Simulation summary

* Li2BaCaSbAs in C2/m: SCAN+rVV10 (remark: doubtful: it includes the strain energy of another functional's geometry) energy of mixing from Li2BaCaAs2 and Li2BaCaSb2 in the P-3m1 structure 15.63 meV/atom